Zr₂CN [R3̄m]; a calculation of the electrons' pair interaction (RPA screening on LDA's bands); screened Coulomb repulsion μ: 0.17
Sc₂Zr₂MoTc₇ [R3m]; a calculation of the electrons' pair interaction (RPA screening on LDA's bands); screened Coulomb repulsion μ: 0.33
AlB2-type BeB₂; a calculation of the electrons' pair interaction (RPA screening on LDA's bands); screened Coulomb repulsion μ: 0.21